We ran r2SCAN+rVV10 on XeF2 on free-standing monolayer MoS2 with 1/16 of the top-layer S atoms removed (coverage 0.72 × 10¹⁴ cm⁻², molecular state) (remark: not checked against measurements; at best metastable, as a reacted form is lower in r2SCAN+rVV10) and found that its E_ad (negative values indicate attraction to the surface) is -0.33 eV.
When PH3 adsorbed on silanol-terminated α-cristobalite SiO2(101), 4.9 single (non-geminal) silanols per nm² (coverage 0.61 × 10¹⁴ cm⁻², molecular state) is calculated with CCSD(T)-corrected RPA+rSE//r2SCAN+rVV10 (remark: not checked against measurements), the E_ad (negative values indicate attraction to the surface) is -0.30 eV.
We ran RPBE//rev-vdW-DF2 on CH3C(CH2)OH adsorbed on Co(0001) (remark: the same calculation in rev-vdW-DF2 missed its lab check) and found that its adsorption energy, with more negative values meaning stronger binding is 0.15 eV and its formation energy E_f with respect to gaseous CH4, H2O and H2 is 3.86 eV.
We ran rev-vdW-DF2 on SiH3CH2CHCH2(ads) on CoSi2(111) with Si termination (remark: this method missed its lab check) and found that its adsorption energy, with more negative values meaning stronger binding is -0.70 eV and its formation energy E_f with respect to gaseous CH4, SiH4 and H2 is 2.34 eV.
We ran rev-vdW-DF2//r2SCAN+rVV10 on AlMe3 adsorbed on aminated monoclinic HfO2(001), with 3.8 bridging NH2 and 3.8 bridging OH per nm² (coverage 0.95 × 10¹⁴ cm⁻², molecular state) (remark: not checked against measurements; counts from the monomer, though the vapour can be largely dimers; the surface is metastable, as it has a lower form) and found that its E_ad (negative values indicate attraction to the surface) is -1.30 eV.
We ran rev-vdW-DF2 on Ru(EtCp)(dmpd) adsorbed on Ru(10-11) (dmpd: 2,4-dimethylpentadienyl) (remark: this method missed its lab check) and found that its adsorption energy, with more negative values meaning stronger binding is -1.80 eV and its E_form (ref. Ru(s), CH4(g), H2(g)) is 12.33 eV.
When Ti(OiPr)4 adsorbed on bare Ge(100), with buckled dimers (p(2×2)) (coverage 0.39 × 10¹⁴ cm⁻², molecular state) is calculated with ωB97M-V//r2SCAN+rVV10 (remark: the same calculation in r2SCAN+rVV10 missed its lab check), the E_ad (negative values indicate attraction to the surface) is -2.01 eV.
When N,N'-diisopropylacetamidine adsorbed on bare Cu(111) (coverage 0.67 × 10¹⁴ cm⁻², molecular state) is calculated with r2SCAN+rVV10 (remark: this method missed its lab check), the E_ad (negative values indicate attraction to the surface) is -1.14 eV.
When the CH2CH2CH2CH2CHCH ring adsorbed on Ir(111) is calculated with r2SCAN+rVV10//rev-vdW-DF2 (remark: the same calculation in rev-vdW-DF2 missed its lab check), the adsorption energy, with more negative values meaning stronger binding is -1.71 eV and the formation energy relative to CH4(g) and H2(g) is 4.20 eV.
We ran RPBE-D3//r2SCAN+rVV10 on Mo(NtBu)2(NMe2)2 adsorbed on 4H-SiC(0001), with one OH on each top Si atom (coverage 0.56 × 10¹⁴ cm⁻², molecular state) (remark: not checked against measurements; an idealized termination) and found that its E_ad (negative values indicate attraction to the surface) is -0.78 eV.
When TiI4(ads) on clean Mo(110) (coverage 0.89 × 10¹⁴ cm⁻², molecular state) is calculated with r2SCAN+rVV10 (remark: this method missed its lab check; partly dissociated, with a bond stretched by over 18%; at best metastable, as a reacted form is lower in r2SCAN+rVV10), the E_ad (negative values indicate attraction to the surface) is -6.34 eV.
When BHCl2 adsorbed on the W(110) surface is calculated with optB88-vdW//rev-vdW-DF2 (remark: the same calculation in rev-vdW-DF2 missed its lab check), the adsorption energy, with more negative values meaning stronger binding is -2.34 eV and the formation energy E_f with respect to gaseous HCl, BH3 and H2 is -4.12 eV.
We ran RPA+rSE@PBEsol//r2SCAN+rVV10 on NH3 on Si(111) terminated by one Cl atom per surface Si atom (coverage 0.87 × 10¹⁴ cm⁻², molecular state) (remark: not checked against measurements) and found that its E_ad (negative values indicate attraction to the surface) is -0.13 eV.
We ran optB88-vdW//rev-vdW-DF2 on Al(C2H5)2I adsorbed on Al-terminated γ-TiAl(110) (remark: the same calculation in rev-vdW-DF2 missed its lab check; some starts fell apart, so it may be short-lived) and found that its adsorption energy, with more negative values meaning stronger binding is -1.48 eV and its formation energy relative to Al(s), CH4(g), HI(g) and H2(g) is 0.14 eV.
When SiH2(NEt2)2 adsorbed on amorphous Si3N4 with 4.3 NH2 and 4.3 NH per nm² (coverage 0.43 × 10¹⁴ cm⁻², molecular state) is calculated with HSE06-D3//r2SCAN+rVV10 (remark: not checked against measurements; one small patch, and a learned potential made the glass; the surface is metastable, as it has a lower form), the E_ad (negative values indicate attraction to the surface) is -1.00 eV.
When C2H2(ads) on Al3Ti(110) with Al termination is calculated with r2SCAN+rVV10//rev-vdW-DF2 (remark: the same calculation in rev-vdW-DF2 missed its lab check), the adsorption energy, with more negative values meaning stronger binding is -2.40 eV and the formation energy relative to CH4(g) and H2(g) is 2.51 eV.